SO2 on low-cristobalite SiO2(101) with OSiMe3 and OH densities of 2.4 and 2.4 per nm², respectively, coverage 0.61 per nm², reacted: CH3SO2 (with CH3 from the surface, on Si); r²SCAN+rVV10 (remark: not checked against measurements; one of several forms of this termination; other products may be lower); reactive adsorption energy from the gas (negative if exothermic) -1.30 eV
GaEt3 adsorbed on bare Si(100), with buckled dimers (p(2×2)), coverage 0.85 per nm², reacted: split into GaC4H10 (on Si) and C2H5 (on Si), 1 Ga-C bond opened; rev-vdW-DF2//r²SCAN+rVV10 (remark: the same calculation in r2SCAN+rVV10 missed its lab check; other products may be lower); reactive adsorption energy from the gas (negative if exothermic) -2.93 eV
GaN(10-10) with one NH2 on each top Ga and one H on each top N, with adsorbed HF, coverage 1.01 per nm², reacted: split into F (unbound) and H (on N), 1 F-H bond opened; rev-vdW-DF2//r²SCAN+rVV10 (remark: not checked against measurements; other products may be lower); reactive adsorption energy from the gas (negative if exothermic) -1.10 eV
ClF3 adsorbed on the amorphous HfO2 surface carrying 6.7 OH per square nanometre, coverage 0.84 per nm², reacted: split into FCl (unbound) and 2 × F (on Hf), 2 Cl-F bonds opened; r²SCAN+rVV10 (remark: not checked against measurements; one small patch, and a learned potential made the glass; other products may be lower); reactive adsorption energy from the gas (negative if exothermic) -3.24 eV
InCl3(ads) on clean Rh(111), coverage 1.01 per nm², reacted: split into InCl (on Rh) and 2 × Cl (on Rh), 2 In-Cl bonds opened; rev-vdW-DF2 (remark: the same calculation in r2SCAN+rVV10 missed its lab check; counts from the monomer, though the vapour can be largely dimers; other products may be lower); reactive adsorption energy from the gas (negative if exothermic) -3.73 eV
Cl adatom on H-terminated Ge(111) (one H per top-layer Ge atom), coverage 0.80 per nm², reacted: HCl (with H from the surface, unbound); rev-vdW-DF2//r²SCAN+rVV10 (remark: not checked against measurements; other products may be lower); reactive adsorption energy from the gas (negative if exothermic) -1.72 eV
SiHCl3 adsorbed on the amorphous Al2O3 surface carrying 7.2 OH per square nanometre, coverage 0.90 per nm², reacted: split into SiOH2Cl2 (with OH from the surface, unbound) and Cl (on Al), 1 Si-Cl bond opened; r²SCAN+rVV10 (remark: not checked against measurements; one small patch, and a learned potential made the glass; the surface is metastable, as it has a lower form; other products may be lower); reactive adsorption energy from the gas (negative if exothermic) -1.44 eV
hydroxylated β-Ga2O3(010) (5.8 terminal + 5.8 bridging OH per nm²) with adsorbed SiCl4, coverage 0.73 per nm², reacted: split into SiCl3 (on O) and Cl (on Ga), 1 Si-Cl bond opened; ωB97M-V//r²SCAN+rVV10 (remark: not checked against measurements; other products may be lower); reactive adsorption energy from the gas (negative if exothermic) -2.02 eV
XeF2/a-Si3N4 (4.3 NH2 nm⁻², 4.3 NH nm⁻²), coverage 0.86 per nm², reacted: split into Xe (unbound) and 2 × F (on Si), 2 Xe-F bonds opened; rev-vdW-DF2//r²SCAN+rVV10 (remark: not checked against measurements; one small patch, and a learned potential made the glass; the surface is metastable, as it has a lower form; other products may be lower); reactive adsorption energy from the gas (negative if exothermic) -4.79 eV
GeH4(ads) on clean Mo(110), coverage 0.89 per nm², reacted: split into GeH (on Mo) and 3 × H (on Mo), 3 Ge-H bonds opened; r²SCAN+rVV10 (remark: this method missed its lab check); reactive adsorption energy from the gas (negative if exothermic) -4.53 eV
O2 on Si0.5Ge0.5(100)-(2×1):Cl, one Cl on every dimer atom, coverage 0.82 per nm², reacted: split into 2 × O (on Si), 1 O-O bond opened; RPBE-D3//r²SCAN+rVV10 (remark: not checked against measurements; one random arrangement of the alloy; other products may be lower); reactive adsorption energy from the gas (negative if exothermic) -6.33 eV